Computed values

Calculations on cubic ordered W0.75Mo0.25 (Fm-3m) with DFT (r2SCAN) yield an electronic density of states at the Fermi level N(EF) of 0.45 per eV per atom.